First-principles data

formula; symmetry; functional; remark; highest phonon wavenumber at q = 0 (without LO–TO splitting) [cm^-1]
orthorhombic BiCa2NaO5; Immm; MACE-MPA-0 (machine-learned potential); without LO-TO splitting; 679